According to MACE-MPA-0 (machine-learned potential), NbTaO5 (P2/m, monoclinic) has a volume of 14 Å³ per atom.
At the rev-vdW-DF2 level, HfNbTe4 (P-6m2, hexagonal) shows a volume of 29 Å³ per atom.